First-principles data

When Nb3Mo3Co7 [R3m] is calculated with MACE-MPA-0 (machine-learned potential), the elastic constant C44 is 71.26 GPa. When Zn₃CaO₄ [Amm2] (+2% equibiaxial strain in (010)) is calculated with PBEsol, the electron effective mass is 0.22 electron masses.